DFT results

| Formula | Symmetry | System | Functional | Remark | Result |
|---|---|---|---|---|---|
| KPO₂F₂ (potassium difluorophosphate) | Pnma | (100) surface, half a plane of F termination above K, from the bulk band edges | hybrid DFT (HSE06) | - | electron affinity 0.92 eV |
| Ga0.75P0.25N | P63mc | random alloy | DFT (r2SCAN) | The cell didn't keep the structure that is given, since its atoms moved up to 1.6 Å from their sites, so its values are those of a distorted form | mixing energy -69.3 meV/atom; interaction parameter -0.739 eV per shared site; density 5.32 g/cm³; volume above Vegard's law -13.9 % |